{"compound": "Pd3Bi2S2", "space_group": "R-3m, rhombohedral", "system": "+2.4% shear strain between [0001] and [1-100]", "method": "DFT-PBEsol", "⟨d_NN⟩ [Å]": 2.481, "minimum first-shell coordination distance d_min of Bi [Å]": 2.801, "first-shell Bi bond distance (max.) [Å]": 3.026}
{"compound": "In2Hf2O7", "space_group": "C2/m, monoclinic", "system": "+0.75% shear strain between [010] and [100]", "method": "DFT-PBE", "⟨d_NN⟩ [Å]": 2.000, "minimum first-shell coordination distance d_min of In [Å]": 2.128, "first-shell In bond distance (max.) [Å]": 2.312}
{"compound": "YGaAl2N4", "space_group": "P3m1", "system": "on the lattice of ScGaAl2N4", "method": "DFT-PBE", "⟨d_NN⟩ [Å]": 1.922, "average distance from the Y site to its 4 nearest neighbors [Å]": 2.142}
{"compound": "Fe2PCl", "space_group": "P3m1, trigonal", "system": "on the lattice of Co2PCl", "method": "DFT-PBEsol", "⟨d_NN⟩ [Å]": 2.175, "average distance from the Fe site to its 4 nearest neighbors [Å]": 2.219}
{"compound": "NbW3Se8", "space_group": "Imm2, orthorhombic", "system": "-4.5% uniaxial strain along [001], other dimensions held", "method": "PBE+D3(BJ)", "⟨d_NN⟩ [Å]": 2.517, "minimum first-shell coordination distance d_min of W [Å]": 2.508, "first-shell W bond distance (max.) [Å]": 2.540}
{"compound": "Au4InBi", "space_group": "R3, rhombohedral", "system": "on the lattice of Au4InSn", "method": "DFT-PBEsol", "⟨d_NN⟩ [Å]": 2.821, "average distance from the Bi site to its 16 nearest neighbors [Å]": 3.258}
{"compound": "FeCoPt2B4", "space_group": "Pm, monoclinic", "system": "+1.6% biaxial strain in the (100) plane, other dimensions held", "method": "DFT (LDA)", "⟨d_NN⟩ [Å]": 1.957, "minimum first-shell coordination distance d_min of B [Å]": 1.820, "first-shell B bond distance (max.) [Å]": 2.260}
{"compound": "HfTi2ZrO8", "space_group": "Pmm2, orthorhombic", "system": "+5.4% shear strain between [010] and [001]", "method": "DFT-PBEsol", "⟨d_NN⟩ [Å]": 1.979, "minimum first-shell coordination distance d_min of Hf [Å]": 2.011, "first-shell Hf bond distance (max.) [Å]": 2.137}
{"compound": "Y2GaAlN4", "space_group": "Pmm2, orthorhombic", "system": "on the lattice of In2GaAlN4", "method": "DFT-PBE", "⟨d_NN⟩ [Å]": 1.971, "average distance from the Y site to its 5 nearest neighbors [Å]": 2.281}
{"compound": "Hg2CrO4", "space_group": "C2/c, monoclinic", "system": "on the lattice of Hg2MoO4", "method": "r2SCAN+rVV10", "⟨d_NN⟩ [Å]": 1.863, "average distance from the Cr site to its 4 nearest neighbors [Å]": 1.672}
{"compound": "MnCoNi2", "space_group": "Pmmm, orthorhombic", "system": "on the lattice of MnCoPt2", "method": "DFT-PBE", "⟨d_NN⟩ [Å]": 2.626, "average distance from the Ni site to its 12 nearest neighbors [Å]": 2.705}
{"compound": "ScCu2GaO4", "space_group": "P2/m", "system": "on the lattice of ScCu2InO4", "method": "DFT-PBE", "⟨d_NN⟩ [Å]": 1.954, "average distance from the Ga site to its 6 nearest neighbors [Å]": 2.124}